DFT results

At the r2SCAN meta-GGA level, Ta2GaC MAX phase (space group #194) shows a density of 13.00 g/cm³, an energy above competing phases of -11 meV/atom, a cohesive energy of 7.17 eV/atom and a states at Fermi level of 0.38 per eV per atom. Measurements on it find a density of 13.01 g/cm³ (X-ray diffraction).

At the r2SCAN meta-GGA level, orthorhombic O2 Sn3 Sr7 (space group #65) shows a density of 4.88 g/cm³, an energy above competing phases of 99 meV/atom, a cohesive energy of 3.78 eV/atom and a states at Fermi level of 0.35 per eV per atom.

According to r2SCAN meta-GGA, orthorhombic Mg1 N4 Ta2 (space group #63) has a density of 9.45 g/cm³, an energy above competing phases of 89 meV/atom and a cohesive energy of 6.46 eV/atom.

At the r2SCAN meta-GGA level, orthorhombic La1 Pd1 Sn1 (space group #62) shows a density of 8.19 g/cm³, an energy above competing phases of 14 meV/atom, a cohesive energy of 4.72 eV/atom and a states at Fermi level of 0.79 per eV per atom.

At the r2SCAN meta-GGA level, monoclinic Ge1 S4 Sr2 (space group #4) shows a density of 3.49 g/cm³ and a cohesive energy of 4.39 eV/atom. When Ge1 S4 Sr2 (monoclinic, P21/m) is measured, the density is 3.56 g/cm³ (calculated from X-ray cell).

At the r2SCAN meta-GGA level, monoclinic argentic oxide shows a density of 7.60 g/cm³, an energy above competing phases of -38 meV/atom and a cohesive energy of 3.00 eV/atom. Experimentally, it has a density of 7.483 g/cm³ (298 K).

According to r2SCAN meta-GGA, tetragonal Li1 Rh3 Zr2 (space group #123) has a density of 8.57 g/cm³, an energy above competing phases of 33 meV/atom, a cohesive energy of 5.62 eV/atom and a states at Fermi level of 0.33 per eV per atom.

At the r2SCAN meta-GGA level, cubic Fe1 V1 (space group #221) shows a density of 7.02 g/cm³, an energy above competing phases of 54 meV/atom, a cohesive energy of 4.71 eV/atom and a states at Fermi level of 0.80 per eV per atom.